InGa2B2P5(11-20) (space group R3m), d_slab = 7.3 Å by DFT-LDA -> IP 5.33 eV